SrAgScSe₃ (P2₁/m)
functional: HSE06 with spin–orbit coupling
Seebeck coefficient S (undoped, DOS scattering, 600 K): -393 μV K⁻¹

SrPt₄Ga₂ (P4₂/mnm)
functional: r2SCAN
main component Vzz of the EFG tensor at Pt: -13.1 ×10²¹ V/m²
asymmetry parameter η of the Pt EFG tensor: 0.44

Ba3NdRu2O9 (P63/mmc), neutral Ru vacancy, Ru-rich
functional: r2SCAN
remark: ends as another defect, in which one Nd atom has moved into the empty site
formation enthalpy: 4.45 eV

L10 VIr (P4/mmm)
functional: r2SCAN
abs(CQ) for Ir: 205 MHz
highest Ir NQR frequency: 102 MHz

BiMg₂IrO₈ (Cmmm)
functional: r2SCAN
main component Vzz of the EFG tensor at Ir: 19.1 ×10²¹ V/m²
asymmetry parameter η of the Ir EFG tensor: 0.17
abs(CQ) for Ir: 378 MHz
highest Ir NQR frequency: 190 MHz

SrRuB (P4/nmm)
functional: r2SCAN+rVV10
unscreened plasma frequency: 2.78 eV
root-mean-square Fermi velocity: 3.50 ×10⁵ m/s
ρ0λ product: 23.3 ×10⁻¹⁶ Ω m²
smallest intraband plasma frequency: 0.93 eV
largest principal plasma frequency: 3.34 eV
resistivity scaling figure of merit ρλ for the best axis: 16.3 ×10⁻¹⁶ Ω m²

tetragonal yttrium niobate, W_Nb defect
functional: r2SCAN with HSE06 band edges
zero-phonon energy for hole capture at a centre of charge 0: 4.19 eV

La₅Au₂Sb (I4/mcm), 197Au Mössbauer parameters
functional: r2SCAN
Au Mössbauer ΔEQ: 0.82 mm/s
main component Vzz of the EFG tensor at Au: 7.38 ×10²¹ V/m²
asymmetry parameter η of the Au EFG tensor: 0.56

Ba₂Sr₃Zn₄ (P2₁/c)
functional: r2SCAN
spin polarisation P(EF): -2 %

silicon-I, Pt_Si-Bi_Si associate
functional: HSE06
acceptor ionization energy (0/−1): 0.86 eV
Ec − ε(0/−1): 0.29 eV

Cu₂WO₄ (P1̄), Oᵢ defect
functional: r2SCAN with HSE06 band edges
no. of unpaired e⁻ (charge 0): 2

Pt2S3 (R-3m), holes
functional: HSE06 with spin–orbit coupling
600 K Seebeck coefficient when doped to 1e+21 carriers per cubic centimeter: 7 μV K⁻¹

LiH₂C₅O₄ (P1̄), temp. 300 K
functional: r2SCAN
median τph (heat carriers, highest-κ direction): 4.5 ps

BaHfSi3O9 (P-6c2), Si on Hf's site, in the growth that favours it most
functional: r2SCAN with HSE06 band edges
defect formation enthalpy with the Fermi energy at midgap: 1.05 eV

Fe3Zn2 (P-1)
functional: r2SCAN with spin–orbit coupling
magnetocrystalline anisotropy constant: 0.47 MJ/m³
E_MAE: 0.061 meV per magnetic atom
μ₀H_a: 0.82 T
magnetic hardness parameter: 0.53
theoretical limit of the magnetic energy product (BH)_max: 419 kJ/m³

alpha-ZnP2 (P43212), electrons
functional: HSE06 with spin–orbit coupling
300 K Seebeck coefficient when doped to 1e+18 carriers per cubic centimeter: -535 μV K⁻¹
300 K Seebeck coefficient when doped to 1e+19 carriers per cubic centimeter: -337 μV K⁻¹
300 K Seebeck coefficient when doped to 1e+20 carriers per cubic centimeter: -146 μV K⁻¹
300 K Seebeck coefficient when doped to 1e+21 carriers per cubic centimeter: -31 μV K⁻¹